Task: estimate the DFT-PBEsol result for CdF2 (P42/mnm) (+2.4% biaxial strain in the (001) plane).
Answer: calculated band gap 2.8 eV
As measured, unstrained CdF2 (cubic fluorite, Fm-3m) has a band gap of 8.0 eV.

Task: estimate the MACE-MPA-0+D3(BJ) (machine-learned potential) result for AgGdOSe (I4_1md, #109).
Answer: cell volume per atom 19 Å³ per atom

Task: estimate the DFT-PBEsol result for ordered Cd0.25Hg0.25Zn0.5S (Cm, #8) (under biaxial strain of -3% in the (100) plane).
Answer: cell volume per atom 21 Å³ per atom

Q: What does DFT-PBE give for TaNb6C7 (P-6m2)?
A: The formation energy per atom is -0.2 eV atom⁻¹.

Q: What does DFT (r2SCAN) give for LaTi2BiO6 (lanthanum titanium bismuth oxide) (R32, #155) (under biaxial strain of +0.8% in the (0001) plane)?
A: The cell volume per atom is 12 Å³ per atom.

Q: What does WC give for Ag2CoPb intermetallic (Fm-3m, #225) (remark: not the ground state)?
A: The net magnetization is 0.4 μB/atom.

Task: estimate the DFT (LDA) result for lithium metathioborate (P3m1, #156) (+2% strain along the [0001] axis, no transverse cell relaxation).
Answer: harmonic average of the effective mass of holes over crystal directions 0.866 mₑ, E_strained − E_unstrained 2.073 meV per atom and uniaxial stress σ (positive in tension) 2.443 GPa

Task: estimate the DFT-PBE result for TiSr2N2Br2 (I4/mmm, #139).
Answer: cell volume per atom 22 Å³ per atom